First-principles data

Q: What does HSE give for tetragonal P42/nmc ZrO₂ with N occupying 6.25% of anion sites and compensating V_O on 3.12% of O sites (unstrained Zr₃₂O₅₈N₄ supercell) (remark: not checked against measurements)?
A: The theoretical band gap (counting any defect levels) is 4.9 eV.

Task: estimate the r²SCAN result for an In atom (bonded to 5 O; 3.11 Å from the defect) at interstitial H (charge -1; as a hydroxyl; nearest metals In at 2.6 Å, In at 2.7 Å, In at 2.7 Å, Zn at 2.8 Å and Ga at 2.9 Å) in amorphous phase of In-Ga-Zn-O with 5:1:6 cation stoichiometry (remark: not checked against measurements; a learned potential made the glass; metals trap two of the electrons, and in HSE06 such forms are almost never as stable as charge +1; includes a lasting rearrangement of the glass; without the cell's charged background, about 0.2 eV higher per unit of positive charge; with the core hole its sign may differ).
Answer: initial-state In 1s core-level binding energy shift relative to the In average in the defect-free film 0.14 eV and initial-state In 1s core-level binding energy shift relative to the same atom in the defect-free structure 0.16 eV

Task: estimate the r2SCAN+rVV10 result for hydroxylated monoclinic HfO2(001), with 7.6 bridging OH per nm², after replacing 3.8 OH per nm² by Cl (1.05 nm² cell) (remark: from a provisional projection).
Answer: mean ICOHP of the intact Hf–O back bonds before modification, for surface Hf bonded to 1 Cl of the added atoms -5.16 eV and final-state average ICOHP of the unbroken back bonds to O of surface Hf atoms having 1 added Cl neighbours -4.98 eV

Task: estimate the CCSD(T) with measured sublimation enthalpies result for the reaction Ru(tmm)(CO)3(g) + 11/2 O2(g) → Ru(s) + 4 CO2(g) + 3 CO(g) + 3 H2O(g) (tmm: trimethylenemethane).
Answer: ΔH(298 K) of reaction -23.40 eV

Q: What does HSE give for P_Se point defect in suspended monolayer 1T-ZrSe₂ (remark: such sites, shapes and spins missed their lab check)?
A: The net spin magnetic moment (q = -1) is 0.0 μ_B, the shortest P–Zr bond length, charge state -1 is 2.52 Å and the Bader charge of the P atom in charge state -1 is -1.25 e.

Task: estimate the r2SCAN ΔSCF on HSE06 geometries result for an O atom (bonded to 1 H at 0.98 Å, 1 Si at 1.68 Å and 1 Ga at 1.92 Å; bonded to the added H; 2.9 Å into the amorphous SiO2 from the interface at the N face (000-1) of GaN) at interstitial H (charge +1; 3.6 Å into the amorphous SiO2 from the interface at the N face (000-1) of GaN) in a stack of GaN capped with SiO₂ on its polar surfaces (remark: atoms' shifts narrowly missed their lab check; one small model of the interface).
Answer: O 1s core-level shift relative to the same atom in the defect-free structure 3.50 eV

Q: What does CCSD(T)//ωB97X-D3(BJ) give for the gas-phase protolysis Si(CH3)4 + HCl → SiCl(CH3)3 + CH4?
A: The H(products) − H(reactants) at 298 K is -111.7 kJ mol⁻¹.

Q: What does HSE give for Si-for-W substitution in a freestanding 2H-phase WS₂ monolayer (remark: a charge is only barely stable)?
A: The stable charge state, max. is 1 e and the stable charge state, min. is -2 e.

Q: What does r²SCAN give for an O atom (bonded to 3 In; 3.08 Å from the defect) at interstitial H (charge +1; as a hydroxyl; nearest metals In at 2.6 Å, Ga at 2.6 Å, In at 2.8 Å, In at 3.1 Å and In at 3.1 Å) in amorphous phase of In-Ga-Zn-O with 3:2:1 cation stoichiometry (remark: not checked against measurements; a learned potential made the glass; includes a lasting rearrangement of the glass; without the cell's charged background, about 0.2 eV higher per unit of positive charge; with the core hole its sign may differ)?
A: The initial-state O 1s core-level binding energy shift relative to the O average in the defect-free film is -0.42 eV and the initial-state O 1s core-level binding energy shift relative to the same atom in the defect-free structure is 0.05 eV.

Task: estimate the harmonic transition-state theory on rev-vdW-DF2 result for *SiBr₃I → *SiBr₂I + *Br on t-WSi₂(112) (tetragonal phase, Si-terminated) (remark: this method missed its lab check on barriers; the barrier may be far too high, as the path may not begin at the reactant's lowest pose; the saddle is mainly another motion than the bond's breaking).
Answer: log10 of the reverse rate coefficient in s⁻¹ per surface site at 300 °C, for unit coverages of the reacting species -3.5 and log10 of the reactive sticking probability at 300 °C -0.7

Task: estimate the LDA on r2SCAN+rVV10 geometries result for tetragonal (P4mm) PbTiO₃(001) sandwiched between short-circuited Pd(001) electrodes (16 cation planes thick, ending in TiO2 below and PbO above, fcc Pd strained to fit the film, abrupt single-domain model, polarized toward the top interface) (remark: not checked against measurements).
Answer: through-thickness electric field in the film (positive along P, negative against it) -1.4 MV/cm

Task: estimate the rev-vdW-DF2//r2SCAN+rVV10 result for the reaction O-H* + MoCl5 → O-MoCl4* + HCl at a full inhibitor layer of aniline (bound by aniline + OH* → C6H6N* + H2O; 4.2 per nm²), less one molecule per cell, on Cu2O(100) with 5.6 bridging OH per nm² (a model of copper's native oxide) (1.43 nm² cell) (remark: not checked against measurements; an unconfirmed saddle).
Answer: transition-state energy relative to the separated reactants -0.22 eV and inhibitor-induced shift in transition-state energy (inhibited minus uninhibited surface, each at its best site) 1.27 eV

Task: estimate the rev-vdW-DF2 result for cupric oxide (space group P4₂/mmc, No. 131) (remark: not checked against measurements; open d shells are described poorly without a U).
Answer: heat of formation at 298 K from solid copper and O₂ gas at 1 bar, with harmonic phonons -0.678 eV atom⁻¹

Q: What does r2SCAN+rVV10 give for a neutral Ge atom on Si's site in H-passivated 4H-SiC(0001) (lateral cell area of 0.98 nm²) (remark: this method missed its lab check)?
A: The segregation energy from the fifth atomic layer to the top atomic layer (negative if favourable) is -0.20 eV and the energy change on moving the solute from the fifth to the third atomic layer (negative if favourable) is 0.01 eV.

Task: estimate the B3LYP-D4/C-PCM result for the transition state in the aqueous cleavage of the Si-F bond of SiH(SiH3)2-F (a cluster model of silicon after a halogen's etch) by water (helped by HF) (3 further explicit waters, etchant at 1 mol/L, direct path with no adduct; at this point: Si-O forms, Si-F breaks and 5 H transfers).
Answer: distance between the central Si and the leaving F 1.955 Å, magnitude of the imaginary wavenumber 72 cm⁻¹, Si-O distance (forming bond) 1.859 Å and angle of the bond being formed to the leaving-group bond 178 deg

Task: estimate the LAK on r2SCAN geometries result for a Zn atom (bonded to 4 O; 3.59 Å from the defect) at interstitial H (charge -1; as H on metal; nearest metals Ga at 1.6 Å, Zn at 1.7 Å, In at 2.9 Å, Zn at 3.0 Å and Zn at 3.5 Å) in amorphous InGaZnO₄ (remark: such values missed their lab check; a learned potential made the glass; usually not the lowest form at this charge; includes a lasting rearrangement of the glass).
Answer: ⁶⁷Zn quadrupole coupling constant (C_Q) 28.0 MHz

Q: What does HSE give for yttrium at an interstitial site in diamond cubic silicon (space group Fd3̄m, No. 227) (overall spin moment 0 μB when the defect charge is +3, 1 μB when it is +2) (remark: such values missed their lab check)?
A: The photoluminescence linewidth at 0 K for recombination of a conduction-band electron with the defect in charge state +3 is 0.10 eV and the PL band width W(0 K) for hole capture by the +2 state is 0.11 eV.

Task: estimate the GGA-PBEsol result for Y-doped polar orthorhombic HfO₂ (Pca2₁) with Y on 6.25% of cation sites and charge-compensating vacancies on 1.56% of O sites (at zero stress, single quasirandom Hf₃₀Y₂O₆₃ supercell without domain walls, tensor axes: 1 long axis, 3 along P (P = 0 in fluorite)) (remark: not checked against measurements).
Answer: piezoelectric stress constant e33 -1.26 C/m², piezoelectric stress constant e31 -1.31 C/m², piezoelectric stress constant e32 -1.33 C/m², piezoelectric stress constant e15 -0.19 C/m² and piezoelectric stress constant e24 0.65 C/m²

Q: What does r2SCAN+rVV10 give for (cyclopentadienyl)trimethoxohafnium adsorbed on a full inhibitor layer of bis(dimethylamino)dimethylsilane (bound by SiMe2(NMe2)2 + H* → SiC4H12N* + C2H7N; 2.1 per nm²), less one molecule per cell, on amorphous SiO2 with 4.1 OH per nm² (1.45 nm² cell) (remark: one patch of a glass that a learned potential made; the reference layer relaxed to a lower form; the slab has a lower form)?
A: The shortest distance from the molecule's H to the surface's O is 2.46 Å, the precursor Hf height above the top non-hydrogen atom of the undisturbed layer is -0.1 Å and the Bader charge of the adsorbate is 0.01 e.

Q: What does HSE06 on r2SCAN geometries give for B-substituted SiGe (F-43m, 3.7% B occupancy on the Si site, 8.7×10²⁰ cm⁻³) (chemically ordered alloy, periodic neutral impurities, r2SCAN lattice of the undoped host, spin-orbit coupling neglected) (remark: this method missed its lab check)?
A: The theoretical band gap change of the undoped host at the same hole concentration in a jellium background is -0.012 eV, the m*_opt (undoped host + jellium, same hole concentration) is 0.326 m0 and the unscreened plasma energy of the undoped host at the same hole concentration with a jellium background is 1.92 eV.

Q: What does rev-vdW-DF2 give for Li adatom on free-standing 1H-TaS₂ monolayer with a Ta monovacancy (at the first-order saddle point of the penetration path)?
A: The distance from the sheet's mid-plane is 2.43 Å, the net Bader charge of Li is 0.88 e, the atomic moment of lithium by Hirshfeld analysis is 0.01 μ_B, the total spin moment of the cell is 0.46 μ_B, the minimum Li–S separation is 2.29 Å and the energy cost of deforming the sheet is 0.63 eV.

Q: What does transition-state theory on rev-vdW-DF2//r2SCAN+rVV10 give for the reaction MoO2Cl2 → MoO2Cl* + Cl* at a full inhibitor layer of aniline (bound by aniline → aniline*; 1.8 per nm²), less one molecule per cell, on Pt (111), bare (cell footprint 1.67 nm², gas pressure set to 10 Pa) (remark: not checked against measurements; the product can fall back, so it assumes a further step that takes 1 s; with estimated vibrations)?
A: The log10(r_net / s⁻¹) per site at 250 °C, competing reactions neglected is 2.4, the log10(r_net / s⁻¹) per site at 400 °C, competing reactions neglected is 0.4 and the log10(r_net / s⁻¹) per site at 550 °C, competing reactions neglected is -2.0.

Q: What does r2SCAN+rVV10 give for one Ca atom on free-standing monolayer h-BN with a single B vacancy (at the transition state for passing through)?
A: The energy cost of deforming the sheet is 1.96 eV.

Q: What does CCSD(T)//ωB97X-D3(BJ) give for the dissociative ionization channel Mo(allyl)(g) + e⁻ → Mo⁺(g) + allyl(g) + 2 e⁻ (remark: not checked against measurements; a large triples correction)?
A: The 0 K thermochemical threshold energy is 8.91 eV.

Q: What does RPBE//rev-vdW-DF2 give for CH₃C(C)NCCH* → CH₃C(C)NC* + CH* on Co/Si-terminated CoSi(100) (remark: not checked against measurements)?
A: The ΔE_rxn (species adsorbed separately) is 0.18 eV.

Q: What does r2SCAN+rVV10 give for antipolar orthorhombic (Pbca) ZrO2 with La on 3.12% of the cation sites and F on 1.56% of the anion sites (stress-free, one quasi-random Zr31LaO63F cell)?
A: The average Bader charge of La is 2.16 e, the average Bader charge of Zr is 2.69 e, the average Bader charge of O is -1.34 e and the average Bader charge of F is -0.81 e.

Task: estimate the HSE result for interstitial C in beta-Si3N4 (space group P63/m) (net spin 1 μB at charge -1 and 0 μB at charge -2, in a metastable form at charge -2) (remark: one vibration describes it poorly; such barriers missed their lab check, and real ones can be far lower).
Answer: classical activation energy for electron capture at charge -1, from the CC diagram 0.81 eV, Marcus barrier for electron capture in charge state -1 0.07 eV and ΔEb for h⁺ capture (Marcus), initial charge state -2 1.15 eV

Task: estimate the ωB97M-V//ωB97X-D3(BJ) result for the gas-phase dissociation SnH2(OH)2⁺ → SnH(OH)2 + H⁺ (remark: not checked against measurements).
Answer: fragmentation energy at 0 K 6.38 eV

Q: What does binary-encounter-Bethe (BEB) theory on Hartree-Fock orbitals with an ωB97M-V threshold give for gaseous ReO2Cl2 (name: dichlorodioxorhenium) (remark: not checked against measurements; its ionization threshold is unsure; Hartree-Fock's electronic state may differ from DFT's)?
A: The total electron-impact ionization cross section at the peak is 11.6 Å² and the peak position of the electron-impact ionization cross section is 85 eV.

Task: estimate the HISS result for H interstitial in amorphous In-Ga-Zn-O (In:Ga:Zn = 1:3:6) (site-averaged) (remark: a learned potential made the glass; not checked against measurements; only 16 of 32 sites gave a value; a larger cell would probably lower r2SCAN's barrier at some sites).
Answer: lowest activation energy for one-step transfer of H from metal to oxygen forming OH, charge -1 1.47 eV

Q: What does r²SCAN give for NbOI₂-structured monolayer NbOBr₂ (at +4% strain along the halogen-bridged axis with the other axis held, relaxed from a polar start) (remark: not checked against measurements)?
A: The lattice constant along the metal-oxygen chain axis is 3.885 Å, the lattice constant along the halogen-bridged axis is 7.314 Å, the thickness d (outermost atomic plane to outermost atomic plane) is 4.14 Å, the metal dimerization (long minus short metal-metal distance across the halogen bridges) is 1.094 Å, the in-plane dipole moment per unit area (2D polarization) is 137 pC/m and the Z_eff per metal atom over its polar displacement is 9.6 e.

Q: What does ωB97M-V//PBE0-D3(BJ) give for the gas-phase reaction AlHF2 → AlF2 + H (remark: not checked against measurements)?
A: The BDE at 298 K is 365.7 kJ mol⁻¹, the Gibbs free energy change of the reaction at 298 K and 1 bar is 331 kJ mol⁻¹, the Gibbs free energy change of the reaction at 500 K and 1 bar is 307 kJ mol⁻¹ and the Gibbs free energy change of the reaction at 700 K and 1 bar is 283 kJ mol⁻¹.